When the transition state in the aqueous cleavage of the Sn-O bond of Sn(OH)3-OGa(OH)2(H2O) (a cluster model of an oxide of In, Ga, Zn or Sn, such as IGZO or ITO) by OH⁻ (3 further explicit waters, etchant at 1 mol/L, hydrolysis; at this point: Sn-O breaks) is calculated with ωB97M-V/SMD//B3LYP-D4, the Sn–O(leaving group) Wiberg bond index is 0.06, the IAO atomic charge at the Sn centre is 1.95 e and the IAO charge q(O) of the leaving atom is -0.90 e. When In₂O₃ (cubic, Ia-3) with 6.25% Hf occupancy of the In sublattice (1.9×10²¹ cm⁻³) (neutral dopant in a periodic supercell, site coordinated by 6 O, undoped r2SCAN lattice parameters, site symmetry 2, without SOC) is calculated with HSE06 on r²SCAN geometries (remark: not checked against measurements; another form is close in energy, and other methods may prefer it), the E_F − E_C (undoped host with the same number of electrons in jellium) is 1.774 eV. We ran rev-vdW-DF2//r²SCAN+rVV10 on SiF₄ adsorption complex on hydroxylated wz-ZnO(101̄0) (3.0 terminal OH/nm², 3.0 bridging OH/nm², 3.0 H₂O/nm²) (associative (non-dissociative) adsorption at 0.75 nm⁻²) (remark: not checked against measurements) and found that its adsorbate binding energy E_b (more negative = stronger binding) is -0.64 eV. When Rh incorporated on the Zn sublattice in ZnInGaO₄ (#160) is calculated with DD-RSH-CAM, the 300 K emission peak width (FWHM) for capture of a CBM electron by the +2 charge state is 0.78 eV. We ran r²SCAN+rVV10 on free-standing SnO₂ in the rutile structure (P42/mnm, (101) slab, thickness = 6 cation layers) (surface oxygen replaced by fluorine (2 F per O), 1 O exchanged per side per 27 Å²) (remark: not checked against measurements) and found that its average surface M–O_3c bond length is 2.08 Å and its average Bader charge of 3-fold coordinated surface O is -1.28 e. When lone titanium adatom on suspended monolayer 1H-MoSe₂ with one oxygen dopant replacing an Se atom of the upper face is calculated with rev-vdW-DF2 on r²SCAN+rVV10 geometries (remark: not checked against measurements; from below, a trap on the path costs more to leave; assumes that the spin changes freely), the penetration barrier from above, relative to the landing site is 1.14 eV and the activation energy for passing through the sheet from below, starting from the landing site is 0.15 eV. We ran r²SCAN-D4/SMD//B3LYP-D4 on the cleavage of the Si–Si bond in the Si cluster model SiH₂(SiH₃)-SiH₃ by aqueous OH⁻ (3 added explicit waters, c(etchant) = 1 mol/L, along the associative path) (remark: this method missed its lab check; in ωB97M-V/SMD it lies below a neighboring minimum, so is no barrier from that side) and found that its G_rel of the 3rd TS (H transfer, T = 25 °C, zero at separated reactants) is 30.3 kJ/mol. We ran r²SCAN+rVV10 on the etch step (*Si)2SiCl2 → the surface without it + SiCl2(g) (SiCl2 leaving; once the site has reacted with 1 HCl) on H-terminated Si(100)-(2×1), one H per dimer atom (in-plane supercell area: 1.18 nm2) (remark: this method missed its lab check on barriers; a spin crossing wasn't calculated; the saddle may be that of another motion) and found that its effective activation energy E_a,eff (largest uphill climb from any state to a later one, desorption included) is 3.50 eV. When the gas-phase dissociative ionization e⁻ + Te(NCO)2 → Te(NCO)⁺ + NCO + 2 e⁻ is calculated with CCSD(T)//ωB97X-D3(BJ) (remark: not checked against measurements), the thermochemical onset at 0 K is 11.27 eV. We ran RPBE//rev-vdW-DF2 on the C₂H₄* + O* → CH₂CH* + OH* step on the (101̄5) surface of Ru (remark: not checked against measurements) and found that its energy change of the surface reaction, each species adsorbed on its own is 0.64 eV. We ran transition-state theory on HSE06-D3(BJ)//r²SCAN+rVV10 on the reaction MoOCl4 → MoOCl3* + Cl* on dried amorphous SiO2, with strained, exposed Si and 1.4 free OH per nm² (1.45 nm² cell, gas at 10 Pa) (remark: r2SCAN+rVV10 missed its lab check on sticking probabilities; a higher saddle may lie on the way; an upper limit; no saddle was found; one patch of a glass that a learned potential made; the slab has a lower form) and found that its log10 of the site-normalised net rate (s⁻¹) at 150 °C, parallel reactions not considered is 4.2, its log10 of the site-normalised net rate (s⁻¹) at 250 °C, parallel reactions not considered is 4.2, its log10 of the site-normalised net rate (s⁻¹) at 350 °C, parallel reactions not considered is 4.1 and its log10 of the site-normalised net rate (s⁻¹) at 450 °C, parallel reactions not considered is 4.1. When the reaction [C4H12NSi]H* + Hf(NMe2)4 → [C4H12NSi]Hf(NMe2)3* + HNMe2 (Hf(NMe2)4 = tetrakis(dimethylamido)hafnium) at a full inhibitor layer of bis(dimethylamino)dimethylsilane (bound by SiMe2(NMe2)2 + 2 H* → SiC4H13N* + C2H7N; 2.0 per nm²) on amorphous WO₃ with an OH density of 4.1 nm⁻², as a model of native W oxide (at a gas pressure of 10 Pa, in a 1.46 nm² simulation cell) is calculated with transition-state theory on rev-vdW-DF2//r²SCAN+rVV10 (remark: not checked against measurements; a structure isn't fully relaxed; from a constrained structure, not a true saddle; one patch of a glass that a learned potential made; other bonds change too; the reference layer relaxed to a lower form; with estimated vibrations), the log10 of the site-normalised net rate (s⁻¹) at 150 °C, parallel reactions not considered is -17.3, the log10 of the site-normalised net rate (s⁻¹) at 250 °C, parallel reactions not considered is -15.0 and the log10 of the site-normalised net rate (s⁻¹) at 350 °C, parallel reactions not considered is -13.5. When SrRu₂As₂ (#139) (structure optimized with r2SCAN) is calculated with GGA-PBEsol, the ρλ along the a axis at constant λ is 23.3 ×10⁻¹⁶ Ω m², the ρ₀λ product along c (constant mean free path approximation) is 22.6 ×10⁻¹⁶ Ω m² and the ρλ product (constant mean free path, from the direction-averaged conductivity) is 23.0 ×10⁻¹⁶ Ω m². We ran HSE06 + Boltzmann transport with a constant mean free path on Li₂AuIn (#216) (structure optimized with r2SCAN) (remark: not checked against measurements) and found that its relative resistivity change in a transverse magnetic field (orbital effect, averaged over three axes, B times mean free path of 100 T nm) is 0.42 %, its relative resistivity change in a transverse magnetic field (orbital effect, averaged over three axes, B times mean free path of 1000 T nm) is 17 %, its orbital contribution to the longitudinal magnetoresistance at Bλ = 100 T nm, averaged over x, y and z is 0.31 % and its orbital contribution to the longitudinal magnetoresistance at Bλ = 1000 T nm, averaged over x, y and z is 9.6 %. When interstitial Mo in Ti2N (P42/mnm) is calculated with r²SCAN (remark: not checked against measurements; a lower, disordered structure isn't counted), the impurity formation energy of Mo with μ_Mo = E_bulk(Mo) is 6.09 eV. When the reaction cyclo[C(CH2CH3)(SiI2)CHCHCHCH]* → (EtCp)* + SiI2* on Ni/Si-terminated NiSi(111) is calculated with RPBE//rev-vdW-DF2, the reaction barrier measured from the adsorbed reactant is 0.44 eV. When initially bare AlN(10-10), after adsorbing 1.1 HBr per nm² (0.93 nm² cell) is calculated with r²SCAN+rVV10 (remark: from a provisional projection), the average ICOHP of the H-N bonds for added H coordinated to 1 N is -8.52 eV and the mean hydrogen–nitrogen bond order (ICOBI) for added hydrogen bound to 1 N is 0.85. We ran harmonic transition-state theory on optB88-vdW//rev-vdW-DF2 on the CH₂C(CH)CH₂* + O* → CH₂C(C)CH₂* + OH* step on the (111) surface of Mo (remark: the same calculation in rev-vdW-DF2 missed its lab check on barriers) and found that its 200 °C forward rate constant per site at unit coverages, log10(k/s⁻¹) is 4.4, its 300 °C forward rate constant per site at unit coverages, log10(k/s⁻¹) is 6.0, its 400 °C forward rate constant per site at unit coverages, log10(k/s⁻¹) is 7.0 and its common logarithm of the rate constant of the back reaction in s⁻¹ per site, at 300 °C and unit coverages is 7.1. When WO₂Cl₂ adsorbed on Si-terminated t-WSi₂(112) is calculated with rev-vdW-DF2 (remark: this method missed its lab check), the adsorption energy ΔE_ads (exothermic negative) is -2.94 eV and the formation energy ΔE_f with respect to solid tungsten and gaseous HCl, H₂O and H₂ is -3.72 eV. When Re on W's site in 2H-WSe2 (P63/mmc) is calculated with DD-RSH-CAM (remark: spin-orbit coupling matters here, and is left out; less sure for a partly filled d or f shell), the (0/1+) level relative to the valence band maximum is 1.02 eV and the (0/1+) level's depth below the conduction band minimum is 0.49 eV. When the gas-phase ion-pair formation e⁻ + RuCpH(CO)2 → RuCp(CO)2⁺ + H⁻ + e⁻ is calculated with ωB97M-V//ωB97X-D3(BJ) (remark: not checked against measurements), the thermochemical onset at 0 K is 9.18 eV. We ran ωB97M-V/SMD//B3LYP-D4 on Si-O bond breaking by the HF/H₃O⁺ pair in the water-solvated Si(CH₃)₃-OSiH₃ cluster model of a low-dielectric-constant organosilicate (1 M pre-complexed etchant, +3 explicit H2O, direct reaction, no adduct formed) (remark: this method missed its lab check) and found that its contribution of the gas-phase electronic energy to Δ‡G at T = 25 °C is -26.2 kJ/mol, its implicit-solvent correction to the activation free energy at 25 °C is 47.3 kJ/mol, its contribution of the zero-point energy change to the free energy of activation at 25 °C is 5.6 kJ/mol, its thermal enthalpy contribution to the Gibbs free energy of activation at 25 °C is 1.7 kJ/mol and its −TΔS‡ at 25 °C is 51.0 kJ/mol. When CdTe (F-43m) (in shear on (111) along [11-2], other stresses relaxed) is calculated with RPBE, the shear component of the Cauchy stress at an imposed shear strain of 21% is 1.46 GPa, the shear component of the Cauchy stress at an imposed shear strain of 24.5% is 1.59 GPa, the shear component of the Cauchy stress at an imposed shear strain of 28% is 1.71 GPa, the shear component of the Cauchy stress at an imposed shear strain of 31.5% is 1.81 GPa, the shear component of the Cauchy stress at an imposed shear strain of 35% is 1.90 GPa and the shear component of the Cauchy stress at an imposed shear strain of 38.5% is 1.98 GPa. We ran transition-state theory on HSE06-D3(BJ)//r²SCAN+rVV10 on the reaction [C5H7O2]* + Mo(MeCp)(CO)2(NO) → [C5H7O2]Mo(MeCp)(CO)(NO)* + CO (Mo(MeCp)(CO)2(NO) = dicarbonyl(methylcyclopentadienyl)(nitrosyl)molybdenum) at a full inhibitor layer of acetylacetone (enol) (bound by Hacac + OH* → C5H7O2* + H2O; 3.6 per nm²), less one molecule per cell, on a-Al₂O₃ with a surface OH coverage of 7.2 per nm² (at a gas pressure of 10 Pa, in a 1.11 nm² simulation cell) (remark: not checked against measurements; an unconfirmed saddle; one patch of a glass that a learned potential made; the slab has a lower form; with estimated vibrations) and found that its log10 of the rate constant from the adsorbed state in s⁻¹ at 250 °C is -13.8.